Simulation summary

Au2BiCoIn [P3m1]; SevenNet-l3i5 (machine-learned potential); V/N 22.9 Å3/atom
BaHfZn2 [P4/mmm], uniaxial [110] strain of +1%; DFT-PBE; V/N 24.6 Å3/atom